Calculated properties

Sn2LiP2 (space group R-3m)
functional: linear response in r2SCAN
λe-ph: 0.87

ordered Mg0.25Hg0.75 (space group Pm-3m)
functional: linear response in PBEsol
λe-ph: 0.90

Al2ZnNb (space group P4/mmm)
functional: linear response in r2SCAN
λe-ph: 0.42

AgLaSi (space group P-6m2)
functional: linear response in PBEsol
λe-ph: 0.50

CoThP (space group I41md)
functional: linear response in PBEsol
λe-ph: 0.43

1T-CoTe2
functional: linear response in PBEsol
λe-ph: 0.48

BeRhLiGe (space group F-43m)
functional: linear response in PBEsol
λe-ph: 1.39

ThReAl (space group Imma)
functional: linear response in PBEsol
λe-ph: 0.80